Calculated properties

At the HSE level, CsNa5Bi2(11-20) in P3m1, #156 (5.4 Å film) shows an electron affinity of 2.16 eV.